DFT results

According to HSE06 on r2SCAN+rVV10 geometries, wurtzite AlN alloyed with Mg and Ta at 16.7% and 8.33% of the cation sites, respectively ((0001) thin film under +1% biaxial strain, one quasirandom Al₃₆Mg₈Ta₄N₄₈ supercell) (remark: this method missed its lab check) has a computed band gap (counting any defect levels) of 3.27 eV.

At the optB88-vdW//r2SCAN+rVV10 level, the reaction CoCp(CO)2 → Co(C5H5)(CO)* + CO* (CoCp(CO)2 = dicarbonyl(cyclopentadienyl)cobalt) at a full inhibitor layer of butanethiol (bound by BuSH → C4H9S* + ½ H2; 5.7 per nm²) on pristine Ru(0001) (1.57 nm² surface unit cell) (remark: not checked against measurements; a spectator ligand has slipped on or left its metal; the inhibitors move aside, over an unknown barrier; the top may be a constrained point on the way into the layer) shows a transition-state energy (relative to the separated reactants) of 2.37 eV and an activation barrier (from the adsorbed state) of 2.89 eV.

According to r2SCAN+rVV10, a 2-atom Sn cluster on α-cristobalite SiO2(101) with 4.9 F per nm² (lowest form found, unreacted with the surface) (remark: this method missed its lab check; the flat form isn't level) has a binding energy per atom against isolated adatoms (positive if bound) of 1.13 eV, an energy to detach one atom as an isolated adatom of 2.25 eV and a binding energy per atom against free atoms (positive if bound) of 1.42 eV.

At the HSE06 on r2SCAN+rVV10 geometries level, layered hexagonal (held flat) GaN with Zn on 8.33% of the cation sites and Zr on 8.33% of the cation sites (stress-free, one quasi-random Ga40Zn4Zr4N48 cell) (remark: this method missed its lab check) shows a computed band gap (counting any defect levels) of 2.51 eV.